DFT results

Calculations on orthorhombic MgCd$_3$Se$_2$Te$_2$ (Cmm2) with DFT (r2SCAN) yield a bulk modulus of 45 GPa.

Calculations on tetragonal MgZn$_2$SSe$_2$ (I$\bar{4}$m2) with PET-OMAD-S (machine-learned potential) yield a bulk modulus of 60 GPa.

Calculations on tetragonal Sc$_2$Hf$_2$O$_5$Se$_2$ (I4/mmm) with DFT (PBEsol) yield a bulk modulus of 135 GPa.

Calculations on MgGeP2 (I-42d) with DFT (PBEsol) yield a bulk modulus of 69 GPa.

Calculations on tetragonal In$_2$PdNi (P4/mmm) with HISS yield a bulk modulus of 139 GPa.

Calculations on rhombohedral Sc$_2$Te$_3$ (R$\bar{3}$) with DFT (PBEsol) yield a bulk modulus of 38 GPa.

With PET-OMAD-S (machine-learned potential), we obtain for tetragonal SrMg$_2$InAl (I4mm) a bulk modulus of 38 GPa.

Calculations on EuGe2-type CaSi2 (P-3m1) with DFT (r2SCAN) yield a bulk modulus of 65 GPa.

With MACE-MPA-0 (machine-learned potential), we obtain for ZrVN (P3m1) a bulk modulus of 140 GPa.

With HSEsol, we obtain for orthorhombic Al$_4$GaP$_3$Se$_3$ (Pmm2) a bulk modulus of 61 GPa.

Calculations on orthorhombic MnFeIrSn (Pmmm) with DFT (r2SCAN) yield a bulk modulus of 164 GPa.

Calculations on cubic HfTi$_3$P$_4$ (Pm$\bar{3}$m) with PET-OMAD-S (machine-learned potential) yield a bulk modulus of 150 GPa.

With EAM (force field), we obtain for CoAu3 (R-3m) a bulk modulus of 174 GPa.

With SevenNet-l3i5 (machine-learned potential), we obtain for tetragonal SrAgCuSi$_2$ (I$\bar{4}$m2) a bulk modulus of 75 GPa.

Calculations on rhombohedral SnAs$_2$Te$_4$ (R$\bar{3}$m) with rVV10 yield a bulk modulus of 39 GPa.

Calculations on Zn2SeTe (P3m1) with DFT (LDA) yield a bulk modulus of 62 GPa.